Calculated properties

With HSE06 on r2SCAN geometries, we obtain for an O atom (neighbours Ga at 1.83 Å (which has 4 O), Ga at 1.86 Å (3 O), Zn at 1.86 Å (4 O); 3.09 Å from the defect) at an O vacancy (charge +1; the missing O was bonded to 2 Ga and 1 Zn; nearest metals Zn at 1.8 Å, Ga at 1.8 Å, Ga at 2.3 Å, Zn at 3.5 Å and In at 3.6 Å) in amorphous mixed oxide of indium, gallium and zinc in the atomic proportions 1:4:1 (remark: a learned potential made the glass; this form is never the stable one in HSE06) a net s spin on the atom (in its PAW sphere) of 0.007 electrons and a net p spin on the atom (in its PAW sphere) of 0.048 electrons.